| Crystal | Symmetry | System | Functional | Remark | Surface energy γ [J/m²] | experiment |
|---|---|---|---|---|---|---|
| Nb2CN | Imm2 | (100) surface, 6.0 Å film | r²SCAN | doubtful: it includes the strain energy of another functional's geometry | 2.83 | - |
| monoclinic Ni$_3$In$_2$Bi$_2$ | C2/m | (001) surface plane, 15.4 Å thick film | SevenNet-0 (machine-learned potential) | - | 0.56 | - |
| hexagonal Tl$_2$VCS | P-6m2 | (11-20) surface plane, 3.5 Å thick film | r²SCAN | doubtful: it includes the strain energy of another functional's geometry | 0.62 | - |
| hexagonal ScCd$_3$ | P6$_3$/mmc | (0001) surface plane, 9.6 Å thick film | SevenNet-l3i5 (machine-learned potential) | - | 0.65 | - |
| half-Heusler LuAuSn | - | (110) surface plane, 9.4 Å thick film | GGA-PBE | - | 1.17 | - |
| trigonal InAlNSb | P3m1 | (11-20) surface plane, 7.8 Å thick film | SevenNet-l3i5 (machine-learned potential) | - | 0.20 | - |
| rhombohedral RhCo | R-3m | (11-20) surface plane, 5.2 Å thick film | GGA-PBE | doubtful: it includes the strain energy of another functional's geometry | 2.45 | - |
| B2 NiAl | Pm-3m | (110) surface, 6.1 Å film | SevenNet-l3i5 (machine-learned potential) | - | 1.52 | - |
| chalcopyrite CuGaSe$_2$ | I-42d | (110) surface plane, 5.9 Å thick film | PET-OMat-S (machine-learned potential) | - | 0.30 | - |
| trigonal AlBNP | P3m1 | (11-20) surface plane, 4.8 Å thick film | GGA-PBE | - | 1.32 | - |
| tetragonal NaCuSe | P4/nmm | (100) surface plane, 6.0 Å thick film | GGA-PBEsol | - | 0.42 | - |
| Ta2O5 | Pmmn | (010) surface, 13.0 Å film | GGA-PBEsol | - | 0.74 | - |
| TiVO4 | Cmmm | (010) surface, 13.0 Å film | GGA-PBEsol | - | 0.40 | - |
| ferrite (Fe) | - | (001) surface plane, 5.7 Å thick film | LDA | doubtful: it includes the strain energy of another functional's geometry | 3.46 | Fe (Im-3m): mean surface energy = 1.95 J/m² (in ultra high vacuum or helium) |
| rhombohedral NaNbO$_3$ | R3c | (11-20) surface plane, 11.0 Å thick film | GGA-PBE | doubtful: it includes the strain energy of another functional's geometry | 0.84 | - |
| C49 TiSi$_2$ | Cmcm | (001) surface plane, 8.9 Å thick film | r2SCAN+rVV10 | doubtful: it includes the strain energy of another functional's geometry | 1.92 | - |
| rhombohedral CuInPI | R3m | (11-20) surface plane, 10.3 Å thick film | GGA-PBEsol | doubtful: it includes the strain energy of another functional's geometry | 0.49 | - |
| tetragonal MnSnGe | P4/nmm | (100) surface plane, 6.5 Å thick film | GGA-PBE | not the ground state | 0.62 | - |
| TiMoN2 | P63/mmc | (11-20) surface, 4.3 Å film | r²SCAN | doubtful: it includes the strain energy of another functional's geometry | 2.60 | - |
| monoclinic Ba$_2$LaNbO$_6$ | C2/m | (010) surface plane, 6.1 Å thick film | GGA-PBE | - | 0.83 | - |
| monoclinic Ga$_2$O$_3$ | - | (100) surface plane, 11.9 Å thick film | optB86b-vdW | doubtful: it includes the strain energy of another functional's geometry | 0.76 | - |
| zinc-blende InP | F-43m | (110) surface, 8.4 Å film | PET-OMat-S (machine-learned potential) | - | 0.57 | surface energy = 0.86 J/m² (single crystal, (110) face, indentation bend fracture) |
| body-centered cubic Mo | - | (110) surface plane, 6.7 Å thick film | GGA-PBE | - | 2.93 | Mo (Im-3m): mean surface energy = 1.96 J/m² (solid-vapor, at the melting point) |
| monoclinic Mn$_2$IrPt | C2/m | (001) surface plane, 4.3 Å thick film | PET-OMat-S (machine-learned potential) | not the ground state | 1.70 | - |